Q: What does transition-state theory on PBEsol with r2SCAN+rVV10's prefactor give for Al adatom at a close-packed Cu(100) step (remark: the same calculation in r2SCAN+rVV10 missed its lab check on barriers)?
A: The rate per path of descending the step by a hop (25 °C) is 0.78 s⁻¹, the rate per path of descending the step by a hop (100 °C) is 310 s⁻¹, the rate per path of descending the step by a hop (250 °C) is 290000 s⁻¹ and the rate per path of descending the step by a hop (400 °C) is 1.3e+07 s⁻¹.